Computed values

formula & symmetry & case & method & remark & result \\
\hline
monoclinic Ti4Nb4Si5Ge3 & Pm & -0.75% uniaxial strain along [100] & revTPSS & - & D(E) averaged from about 0.4 eV below to about 0.4 eV above E_F 0.533 states/eV per atom \\
tetragonal IrCo2Cu2Al10 & P4mm & +1% biaxial strain in the (001) plane & RPBE & - & D(E) averaged from about 0.4 eV below to about 0.4 eV above E_F 0.459 states/eV per atom; energy relative to the unstrained structure 1.565 meV atom⁻¹; mean in-plane stress σ_∥ (positive = tensile) 1.649 GPa \\
orthorhombic CoWP & Pnma & - & DFT-PBE & doubtful: the average over energy may be far from the value at the Fermi level itself, and can even change the other way & D(E) averaged from about 0.4 eV below to about 0.4 eV above E_F 0.614 states/eV per atom \\
cubic LiAg2Al & Pm-3m & - & PBEsol+D3(BJ) & doubtful & D(E) averaged from about 0.4 eV below to about 0.4 eV above E_F 0.296 states/eV per atom \\
SnSi5C2Ge4 & Cm & +0.8% uniaxial strain along [100] & DFT-PBE & - & D(E) averaged from about 0.4 eV below to about 0.4 eV above E_F 0.070 states/eV per atom; energy relative to the unstrained structure 0.457 meV atom⁻¹; uniaxial stress σ (positive in tension) 1.022 GPa \\
orthorhombic MgRu6As2P2 & Amm2 & - & DFT-r2SCAN & - & D(E) averaged from about 0.4 eV below to about 0.4 eV above E_F 0.573 states/eV per atom \\
monoclinic Ti3O5 (trititanium pentaoxide) & C2/m & -0.5% biaxial strain in the (100) plane & DFT-r2SCAN & doubtful & D(E) averaged from about 0.4 eV below to about 0.4 eV above E_F 0.379 states/eV per atom \\
monoclinic W2GeSi3 & Pm & -1.5% uniaxial strain along [001] & DFT (LDA) & - & D(E) averaged from about 0.4 eV below to about 0.4 eV above E_F 0.159 states/eV per atom \\
tetragonal RuCo2NiSi8 & P4/mmm & at 2 GPa & DFT-PBE & - & D(E) averaged from about 0.4 eV below to about 0.4 eV above E_F 0.354 states/eV per atom \\
orthorhombic WGeSi & Amm2 & -1% uniaxial strain along [010] & DFT-r2SCAN & doubtful & D(E) averaged from about 0.4 eV below to about 0.4 eV above E_F 0.146 states/eV per atom \\
Ta2NbCo9 & P-3m1 & at 2.5 GPa & DFT-PBEsol & - & D(E) averaged from about 0.4 eV below to about 0.4 eV above E_F 1.067 states/eV per atom \\
AuInSn & Amm2 & +2% uniaxial strain along [001] & DFT-r2SCAN & - & D(E) averaged from about 0.4 eV below to about 0.4 eV above E_F 0.355 states/eV per atom; energy relative to the unstrained structure 1.387 meV atom⁻¹; uniaxial stress σ (positive in tension) 1.062 GPa \\
ZrTi2MoSi8 & C222 & - & WC & - & D(E) averaged from about 0.4 eV below to about 0.4 eV above E_F 0.345 states/eV per atom \\
orthorhombic Ti3Co2Ni2Si5 & Pmm2 & - & DFT-r2SCAN & - & D(E) averaged from about 0.4 eV below to about 0.4 eV above E_F 0.373 states/eV per atom \\
VO2 & P42nm & - & rSCAN & not the ground state & D(E) averaged from about 0.4 eV below to about 0.4 eV above E_F 0.548 states/eV per atom; maximum site-projected spin moment 0.987 μB \\
orthorhombic W2MoSe9 & Cmmm & - & DFT (LDA) & - & D(E) averaged from about 0.4 eV below to about 0.4 eV above E_F 0.812 states/eV per atom \\